{"formula": "Pb3Sn2Se4Te (11-20)", "sg": "R3m, rhombohedral", "case": "8.6 Å thick film", "xc": "hybrid DFT (HSE06)", "mean distance to the nearest neighbour [Å]": 2.830, "distance between the film's outermost nuclei [Å]": 6.981, "shortest distance between two atoms [Å]": 2.728}
{"formula": "Ta2AlC MAX phase (10-10)", "case": "10.6 Å thick film", "xc": "DFT (r2SCAN)", "mean distance to the nearest neighbour [Å]": 2.302, "distance between the film's outermost nuclei [Å]": 9.329, "shortest distance between two atoms [Å]": 2.132}
{"formula": "Ca2CdO3", "case": "(001) thin film, ≈10-Å-thick layer, film plane {110} in the underlying cubic frame, outermost Ca exchanged for Sr", "xc": "DFT (PBEsol)", "mean distance to the nearest neighbour [Å]": 2.336, "height between the outermost atoms [Å]": 8.431, "distance from a replaced site to the nearest atom of the rest of the film [Å]": 2.374}
{"formula": "K3Na3Bi2 (11-20)", "sg": "P3m1, trigonal", "case": "5.6 Å thick film", "xc": "hybrid DFT (HSE06)", "mean distance to the nearest neighbour [Å]": 3.277, "distance between the film's outermost nuclei [Å]": 3.881, "shortest distance between two atoms [Å]": 3.009}
{"formula": "BaSrTe2 (11-20)", "sg": "R3m, rhombohedral", "case": "11.7 Å thick film", "xc": "hybrid DFT (HSE06)", "mean distance to the nearest neighbour [Å]": 3.272, "distance between the film's outermost nuclei [Å]": 9.529, "shortest distance between two atoms [Å]": 3.175}
{"formula": "La3CoAl3Sn2 (10-10)", "sg": "P-62m, hexagonal", "case": "12.8 Å thick film", "xc": "DFT (r2SCAN)", "mean distance to the nearest neighbour [Å]": 2.774, "distance between the film's outermost nuclei [Å]": 11.26, "shortest distance between two atoms [Å]": 2.626}
{"formula": "Hf2N2O (100)", "sg": "C2/m, monoclinic", "case": "11.1 Å thick film", "xc": "DFT (r2SCAN)", "mean distance to the nearest neighbour [Å]": 2.073, "distance between the film's outermost nuclei [Å]": 9.782, "shortest distance between two atoms [Å]": 1.951}
{"formula": "Sc5PSe4", "sg": "I4/m", "case": "(100) surface, 4.3 Å film", "xc": "DFT (r2SCAN)", "mean distance to the nearest neighbour [Å]": 2.575, "distance between the film's outermost nuclei [Å]": 3.943, "shortest distance between two atoms [Å]": 2.534}